{"compound": "Au3Zn", "space_group": "P-6m2", "method": "SevenNet-0 (machine-learned potential)", "remark": "without LO-TO splitting", "top zone-centre optical mode [1/cm]": 200}
{"compound": "Sc2RuAl3(10-10) surface", "space_group": "P63/mmc", "system": "9.1 Å film", "method": "r2SCAN+SOC", "E_vac − E_F [eV]": 3.60}
{"compound": "Sr2ZnSb2", "space_group": "Ibam", "method": "BEEF-vdW", "remark": "doubtful: the gap is so narrow that the bands may be crossed or inverted", "computed band-gap energy [eV]": 0.07}
{"compound": "ordered CoNiGe0.5Si1.5(110) surface", "space_group": "Fmm2", "system": "6.6 Å film", "method": "HSE06", "total magnetic moment per atom [Bohr magnetons per atom]": 0.30}
{"compound": "Pb3Sn2S2Te3", "space_group": "Cm", "method": "HSE06", "computed max. energy gap near E_F [eV]": 0.362, "computed gap between the highest occupied and lowest unoccupied levels [eV]": 0.362}
{"compound": "Ga4Al4ON7", "space_group": "R3m", "system": "middle pair", "method": "SCAN+rVV10", "remark": "doubtful: it includes the strain energy of another functional's geometry", "pair interaction energy E_int (negative values indicate attraction) [eV]": 0.340}
{"compound": "Mg2PdAu4Zn", "space_group": "P4/mmm", "system": "neutral Zn-on-Mg antisite (next to 8 Au and 4 Zn), 32-atom cell, from the pure elements", "method": "r2SCAN+SOC", "remark": "doubtful: it includes the strain energy of another functional's geometry", "E_form [eV]": 0.76}
{"compound": "ordered Hf0.5Ti0.5N", "space_group": "R-3m", "system": "O on the N site, 1 in 14", "method": "PBEsol", "ΔE_sub [eV]": -1.36}